Simulation summary

bare W(110), reaction Hf(NMe2)4 → Hf(NMe2)3* + NMe2* (Hf(NMe2)4 = tetrakis(dimethylamido)hafnium) at a full inhibitor layer of pyridine (bound by pyridine → C5H4N* + ½ H2; 4.7 per nm²), less one molecule per cell,, 1.48 nm² cell, gas at 10 Pa; transition-state theory on optB88-vdW//r²SCAN+rVV10 (remark: not checked against measurements; the inhibitors move aside, over an unknown barrier; with estimated vibrations); log10 of the rate constant from the adsorbed state in s⁻¹ at 250 °C -20.0
amorphous Ta2O5 with 4.7 OH per nm², reaction Hf(NMe2)4 → HfC8H24N4(H2)* (in which the surface's O-H bond parts, with what it took from the surface in brackets; Hf(NMe2)4 = tetrakis(dimethylamido)hafnium) at a full inhibitor layer of bis(dimethylamino)dimethylsilane (bound by SiMe2(NMe2)2 + H* → SiC4H12N* + C2H7N; 3.1 per nm²), less one molecule per cell,, 1.27 nm² cell, gas at 10 Pa; transition-state theory on optB88-vdW//r²SCAN+rVV10 (remark: not checked against measurements; a lower path may exist; from a constrained structure, not a true saddle; one patch of a glass that a learned potential made; the slab has a lower form; with estimated vibrations); log10 of the rate constant from the adsorbed state in s⁻¹ at 250 °C -0.6
amorphous Al2O3 with 7.2 OH per 100 Å² of surface, reaction MoCl5 → MoCl4* + Cl* at a full inhibitor layer of butyl(dimethylamino)dimethylsilane (bound by SiMe2(nBu)(NMe2) + H* → SiC6H15* + C2H7N; 2.7 per nm²), less one molecule per cell,, surface cell area 1.11 nm², p = 10 Pa; transition-state theory on HSE06-D3(BJ)//r²SCAN+rVV10 (remark: not checked against measurements; an unconfirmed saddle; one patch of a glass that a learned potential made; the reference layer relaxed to a lower form; the slab has a lower form; with estimated vibrations); log10 of the rate constant from the adsorbed state in s⁻¹ at 400 °C 2.7
clean Mo(110), reaction [O]* + MoCp2H2 → H* + [O]MoH(C5H5)2 (MoCp2H2 = bis(cyclopentadienyl)dihydridomolybdenum) at a full inhibitor layer of acetic acid (bound by AcOH → C2H3O* + O* + ½ H2; 3.9 per nm²), less one molecule per cell,, surface cell area 1.54 nm², p = 10 Pa; transition-state theory on optB88-vdW//r²SCAN+rVV10 (remark: not checked against measurements; a spectator ligand has slipped on or left its metal; from a constrained structure, not a true saddle; with estimated vibrations); log10 of the rate constant from the adsorbed state in s⁻¹ at 250 °C 9.6
a-Si3N4 surface bearing 4.3 NH2 groups and 4.3 NH groups per nm², reaction [C2H3O2]* + HfCl4 → Cl* + [C2H3O2]HfCl3 at a full inhibitor layer of acetic acid (bound by AcOH + NH2* → C2H3O2* + NH3; 4.3 per nm²), less one molecule per cell,, surface cell area 1.16 nm², p = 10 Pa; transition-state theory on ωB97M-V//r²SCAN+rVV10 (remark: not checked against measurements; its edge-sharing tetrahedra may be unusually reactive; one patch of a glass that a learned potential made; the slab has a lower form; with estimated vibrations); log10 of the rate constant from the adsorbed state in s⁻¹ at 250 °C -10.1
a-SiO2 (4.1 Si-CH3/nm²), reaction Mo(CO)6 → MoC6O6(CH3)* (in which the surface's Si-C bond parts, with what it took from the surface in brackets), surface cell area 1.45 nm², p = 10 Pa; transition-state theory on rev-vdW-DF2//r²SCAN+rVV10 (remark: this method missed its lab check on sticking probabilities; may include the release of crowding strain; one patch of a glass that a learned potential made; the slab may have a lower form; with estimated vibrations); log10 of the rate constant from the adsorbed state in s⁻¹ at 250 °C -18.6
Si0.5Ge0.5(100)-2×1 surface with one hydrogen atom bonded to each end of every dimer, reaction Ge-H* + Si2H6 → Ge-SiH3* + SiH4, surface cell area 1.22 nm², p = 10 Pa; transition-state theory on optB88-vdW//r²SCAN+rVV10 (remark: r2SCAN+rVV10 missed its lab check on sticking probabilities; one random arrangement of the alloy; with estimated vibrations); log10 of the rate constant from the adsorbed state in s⁻¹ at 250 °C -7.6
Si(100)-(2×1), with one Cl on each dimer atom, reaction HfCl4 → HfCl3* + Cl* (opening one of the surface's Si-Si bonds), 1.18 nm² cell, gas at 10 Pa; transition-state theory on ωB97M-V//r²SCAN+rVV10 (remark: r2SCAN+rVV10 missed its lab check on sticking probabilities; a higher saddle may lie on the way; a lower path may exist; the saddle covers only part of the step; with estimated vibrations); log10 of the rate constant from the adsorbed state in s⁻¹ at 250 °C -9.5
amorphous HfO2 with 6.7 OH per 100 Å² of surface, reaction Hf(NMe2)4 → HfC8H24N4(H)* (in which the surface's O-H bond parts, with what it took from the surface in brackets; Hf(NMe2)4 = tetrakis(dimethylamido)hafnium) at a full inhibitor layer of 1,3-dimethylimidazol-2-ylidene (bound by IMe + H* → C5H9N2*; 0.8 per nm²), surface cell area 1.19 nm², p = 10 Pa; transition-state theory on rev-vdW-DF2//r²SCAN+rVV10 (remark: not checked against measurements; crowded by its periodic images; one patch of a glass that a learned potential made; with estimated vibrations); log10 of the rate constant from the adsorbed state in s⁻¹ at 250 °C 10.9
monoclinic ZrO2(-111), hydroxylated (4.5 bridging OH per nm²), reaction O-H* + Zr(NMe2)4 → O-Zr(NMe2)3* + HNMe2 (Zr(NMe2)4 = tetrakis(dimethylamido)zirconium) at a full inhibitor layer of bis(dimethylamino)dimethylsilane (bound by SiMe2(NMe2)2 + H* → SiC4H12N* + C2H7N; 2.3 per nm²), surface cell area 1.33 nm², p = 10 Pa; transition-state theory on ωB97M-V//r²SCAN+rVV10 (remark: not checked against measurements; from a constrained structure, not a true saddle; the reference layer relaxed to a lower form; with estimated vibrations); log10 of the rate constant from the adsorbed state in s⁻¹ at 250 °C -42.7
clean Ru(0001), reaction HfCp(OMe)3 → Hf(C5H5)(OMe)2* + OMe* (HfCp(OMe)3 = (cyclopentadienyl)trimethoxohafnium) at a full inhibitor layer of butanethiol (bound by BuSH → C4H9S* + ½ H2; 5.7 per nm²), surface cell area 1.57 nm², p = 10 Pa; transition-state theory on rev-vdW-DF2//r²SCAN+rVV10 (remark: not checked against measurements; a structure isn't fully relaxed; from a constrained structure, not a true saddle; with estimated vibrations); log10 of the rate constant from the adsorbed state in s⁻¹ at 250 °C -56.8
clean (100)-oriented TiN surface, reaction [C4H9N]H* + Ru(EtCp)2 → [C4H9N]Ru(EtCp)* + EtCpH (Ru(EtCp)2 = bis(ethylcyclopentadienyl)ruthenium) at a full inhibitor layer of butylamine (bound by BuNH2 → C4H10N* + ½ H2; 5.6 per nm²), surface cell area 1.78 nm², p = 10 Pa; transition-state theory on rev-vdW-DF2//r²SCAN+rVV10 (remark: not checked against measurements; a structure isn't fully relaxed; from a constrained structure, not a true saddle; its electronic state is in doubt; with estimated vibrations); log10 of the rate constant from the adsorbed state in s⁻¹ at 250 °C -57.6
a-WO3 with 4.1 OH/nm² (W native oxide model), reaction MoCl5 → MoCl4* + Cl* at a full inhibitor layer of bis(dimethylamino)dimethylsilane (bound by SiMe2(NMe2)2 + 2 H* → SiC4H13N* + C2H7N; 2.0 per nm²), less one molecule per cell,, surface cell area 1.46 nm², p = 10 Pa; transition-state theory on rev-vdW-DF2//r²SCAN+rVV10 (remark: not checked against measurements; an unconfirmed saddle; one patch of a glass that a learned potential made; with estimated vibrations); log10 of the rate constant from the adsorbed state in s⁻¹ at 400 °C 5.9
clean Cu(111), reaction Hf(NMe2)4 → Hf(NMe2)3* + NMe2* (Hf(NMe2)4 = tetrakis(dimethylamido)hafnium) at a full inhibitor layer of acetylacetone (enol) (bound by Hacac → C5H7O2* + ½ H2; 2.7 per nm²), less one molecule per cell,, surface cell area 1.48 nm², p = 10 Pa; transition-state theory on rev-vdW-DF2//r²SCAN+rVV10 (remark: not checked against measurements; the inhibitors move aside, over an unknown barrier; with estimated vibrations); log10 of the rate constant from the adsorbed state in s⁻¹ at 250 °C 1.8
amorphous TiO2 with 4.1 OH per 100 Å² of surface, reaction O-[C3H9Si]* + HfCl4 → O-HfCl3* + [C3H9Si]Cl at a full inhibitor layer of (dimethylamino)trimethylsilane (bound by SiMe3(NMe2) + H* → SiC3H9* + C2H7N; 3.4 per nm²), less one molecule per cell,, surface cell area 1.46 nm², p = 10 Pa; transition-state theory on ωB97M-V//r²SCAN+rVV10 (remark: not checked against measurements; one patch of a glass that a learned potential made; with estimated vibrations); log10 of the rate constant from the adsorbed state in s⁻¹ at 250 °C -5.1
a-Si2N2O surface with 1.7 NH2 nm⁻², 3.4 OH nm⁻² and 3.4 NH nm⁻², reaction O-H* + Si3H8 → O-SiH2(SiH3)* + SiH4, surface cell area 1.18 nm², p = 10 Pa; transition-state theory on HSE06-D3(BJ)//r²SCAN+rVV10 (remark: r2SCAN+rVV10 missed its lab check on sticking probabilities; its edge-sharing tetrahedra may be unusually reactive; one patch of a glass that a learned potential made; the slab has a lower form; with estimated vibrations); log10 of the rate constant from the adsorbed state in s⁻¹ at 250 °C -2.8
Cu2O(100) with 5.6 bridging OH per nm² (a model of copper's native oxide), reaction TiCl4 → TiCl3* + Cl* (with one of the surface's OH pulled off it and onto the Ti, so that the unit has no bond to the surface), 1.43 nm² cell, gas at 10 Pa; transition-state theory on rev-vdW-DF2//r²SCAN+rVV10 (remark: this method missed its lab check on sticking probabilities; includes a rearrangement of the surface); log10 of the rate constant from the adsorbed state in s⁻¹ at 250 °C 12.2